DFT results

crystal, symmetry, theory, result
Na2HgSiS4, I-4, r2SCAN+rVV10, total magnetic moment per atom 0.0 Bohr magnetons per atom
As1 F1 O5 Th2, "P1̄, triclinic", r2SCAN+rVV10, min ω_opt(Γ) 65 cm^-1; frequency of the highest optical mode at the Γ point (LO–TO splitting included) 777 cm^-1; smallest principal static dielectric constant 7.31